DFT results

Crystal, System, Functional, Remark, Result
amorphous Si3N4 with 4.3 F and 4.3 NH per nm², "etch step (*N)2SiF2 + Cl(g) → (*N)SiClF2 + *N• (Cl• breaking the Si-N back bond, from the Si side; once the site has reacted with 1 HF), at a site where one Si atom starts bonded to F at 1.58, F at 1.58, N at 1.73, N at 1.74 Å, 1.16 nm² cell", r2SCAN+rVV10, "one patch of a glass that a learned potential made; one site of one small amorphous model; the saddle covers only a later part of the step; the surface is metastable, as it has a lower form", interatomic Si-Cl distance in the activated complex (bond made by the reaction) 2.05 Å; interatomic Si-N distance in the activated complex (bond cleaved by the reaction) 2.57 Å; lower limit of the imaginary vibrational frequency at the transition state 31 cm^-1
"Si(100)-(2×1), with one Cl on each dimer atom", "etch step Cl(g) → Cl (on the site's own Si), with the surface's Ge-Si parted (the first reaction of Cl• near the Si-Si back bond of (*Ge)(*Si)SiCl2; once the site has reacted with 1 Cl2; Ge in place of one of the site's Si neighbours), 1.18 nm² cell", r2SCAN+rVV10, includes the strain of a crowded layer, Si-Cl distance at the transition state (a bond that the reaction forms) 3.35 Å